At the r²SCAN ΔSCF level, an In atom (neighbours O at 2.13, 2.15, 2.17, 2.25 and 2.38 Å; H at 1.92 Å; nearest metal Ga at 3.14 Å; 1.92 Å from the defect) at an O vacancy holding two H (charge +2; as one H on metal and a hydroxyl; the missing O was bonded to 3 In and 1 Zn; nearest metals In at 2.1 Å, In at 2.1 Å, In at 2.6 Å, Zn at 2.7 Å and Ga at 3.2 Å) in amorphous InGaZnO4 generated with a cooling rate of 3 K/ps (remark: not checked against measurements; a learned potential made the glass; without the cell's charged background, about 0.2 eV higher per unit of positive charge) shows an In 3d core-level shift (CLS) from the mean In binding energy in the pristine film of 0.13 eV.

At the LAK ΔSCF on r²SCAN geometries level, an In atom (with a share of the trapped electrons; neighbours O at 2.08, 2.12, 2.25 and 2.31 Å; nearest metal In at 2.93 Å; 2.76 Å from the defect) at interstitial H (charge -1; as a hydroxyl; nearest metals Zn at 2.4 Å, Ga at 2.5 Å, Ga at 2.6 Å, In at 2.8 Å and Ga at 2.8 Å) in a-In–Ga–Zn–O with cation ratio In:Ga:Zn = 2:1:2 (remark: not checked against measurements; a learned potential made the glass; the structure isn't a minimum in HSE06; it may ionize in a larger cell; metals trap two of the electrons, and in HSE06 such forms are almost never as stable as charge +1; includes a lasting rearrangement of the glass; without the cell's charged background, about 0.2 eV higher per unit of positive charge) shows an In 3d core-level shift (CLS) from the mean In binding energy in the pristine film of -0.41 eV.

At the PBEsol ΔSCF on r²SCAN geometries level, S_O in c-indium oxide (charge +2, atom: In with 5 O at 2.07 to 2.66 Å and 1 S at 2.37 Å, 2.4 Å from the defect) (remark: such values missed their lab check, which had only other elements) shows an In 3d binding energy shift with respect to the corresponding site in the pristine bulk of 0.97 eV and an In 3d BE shift referenced to the mean over In sites in the pristine host of 0.98 eV.

According to LAK ΔSCF on r²SCAN geometries, an In atom (with a share of the trapped electrons; neighbours O at 2.01, 2.15, 2.17 and 2.36 Å; nearest metal Ga at 2.63 Å; 1.63 Å from the defect) at an O vacancy holding one H (charge -1; as H on metal; the missing O was bonded to 2 In and 2 Zn; nearest metals Ga at 1.6 Å, In at 1.6 Å, Zn at 2.1 Å, Ga at 3.2 Å and Zn at 3.4 Å) in amorphous In-Ga-Zn oxide (In:Ga:Zn = 3:1:1) (remark: not checked against measurements; a learned potential made the glass; it may ionize in a larger cell; metals trap two of the electrons, and in HSE06 such forms are almost never as stable as charge +1; without the cell's charged background, about 0.2 eV higher per unit of positive charge) has an In 3d core-level shift (CLS) from the mean In binding energy in the pristine film of -0.84 eV.